Crystal	Symmetry	Theory	Splitting of the top two valence bands [eV]
CdCsF6In	No. 74	r2SCAN	0.56
Rb2Li2TiS4	P42/mcm	r2SCAN+rVV10	0.27
BiO3Y3	No. 12	r2SCAN	0.07
Sc2Te3	No. 148	r2SCAN+rVV10	0.00
SrPbS2	P4/mmm	r2SCAN+rVV10	1.50
BiNa2S4Sc	No. 10	r2SCAN	0.66
O9P3Sb	No. 9	r2SCAN	0.00
AlS3Y	No. 148	r2SCAN	0.11